DFT results

We ran r²SCAN+rVV10 on ClCrTe in No. 109 and found that its hole mass in the heaviest direction is 1.44 mₑ, its holes' distance to the next band at their edge is 0.00 eV, its electrons' least distance to the next band, among the states near their edge is 0.00 eV and its holes' least distance to the next band, among the states near their edge is 0.00 eV.
We ran DFT-r2SCAN on BiSbTe2S in R3m and found that its hole mass in the heaviest direction is 0.15 mₑ, its holes' distance to the next band at their edge is 1.03 eV, its electrons' least distance to the next band, among the states near their edge is 0.46 eV, its holes' least distance to the next band, among the states near their edge is 0.94 eV and its complexity factor of the electrons in r2SCAN is 0.90.
We ran r²SCAN+rVV10 on CdHgO2 in No. 166 and found that its hole mass in the heaviest direction is 1.45 mₑ, its holes' distance to the next band at their edge is 0.00 eV, its electrons' least distance to the next band, among the states near their edge is 4.06 eV, its holes' least distance to the next band, among the states near their edge is 0.00 eV, its distance from the electrons' edge to the other spin's is 0.00 eV and its distance from the holes' edge to the other spin's is 0.00 eV.
We ran r²SCAN+rVV10 on Cs2Hg3Se4 in No. 21 and found that its hole mass in the heaviest direction is 1.78 mₑ, its holes' distance to the next band at their edge is 0.25 eV, its electrons' least distance to the next band, among the states near their edge is 1.04 eV and its holes' least distance to the next band, among the states near their edge is 0.15 eV.